Simulation summary

| Compound | System | Method | Remark | Bond-stretching force constant k between Ag and its nearest C neighbor [eV/Å²] | Bond-stretching force constant between silver and each of its 2nd to 4th closest carbon atoms [eV/Å²] |
|---|---|---|---|---|---|
| 4H-silicon carbide | Ag atom occupying a Si lattice site (Ag_Si), polytype 4H, Si h-site, defect charge -1, spin 2S = 2 | HSE06 | rough, as its electronic state depends on the k-points; the force constants are rough | 8.4 | 6.7 |